Formula	Symmetry	System	Method	Remark	Electronic DOS in a window of about ±0.2 eV centered on the Fermi energy [states/eV per atom]
Te	Pm-3m	(001) surface, 9.6 Å film	PBE	doubtful	0.684